Computed values

Ti in P6_3/mmc, randomly distributed P_Ti substitutional defects, 12.0 defects per 100 lattice sites by r²SCAN on PBEsol geometries (remark: the lattice partly rebuilt itself on relaxing; a cell changed shape, which a film might not allow) => rough share of the projected density of states at the Fermi level (on Ti) 100 %, rough share of the projected density of states at the Fermi level (on P) 0.0 %
the gas-phase reaction TeCl(OSiMe3) → TeCl + OSiMe3 by a collision-limit estimate on ωB97M(2)//PBE0-D3(BJ) (remark: not checked against measurements; spin-orbit coupling is treated only roughly) => log10 of an upper bound on the high-pressure rate constant in s⁻¹ (200 °C) -13.2, log10 of an upper bound on the high-pressure rate constant in s⁻¹ (300 °C) -7.7, log10 of an upper bound on the high-pressure rate constant in s⁻¹ (400 °C) -3.8